## TiRhCoAl [P4mm]
DFT-PBEsol results
energy of formation: -0.74 eV/atom

## SnSi7GeC7 [R3m]
RPBE results
remark: doubtful: it includes the strain energy of another functional's geometry
energy of formation: 0.25 eV/atom

## LiIrGa2 [Fm-3m]
PET-OMat-S (machine-learned potential) results
energy of formation: -0.50 eV/atom

## InGaAl4N6 [Cm]
PET-OMat-S (machine-learned potential) results
energy of formation: -1.00 eV/atom